DFT results

[PBEsol on HSE06 geometries] diamond cubic Si (space group Fd-3m), Sn on Si's site next to a vacancy of Si, charge -1, spin 1/2, about C2h symmetry, nucleus: Si with 4 Si at 2.35 to 2.36 Å, 3.89 Å from the atom with the most spin, mean of 4 alike (remark: sensitive to the k-mesh): N↑ − N↓ in the atom's Voronoi cell = 0.016 electrons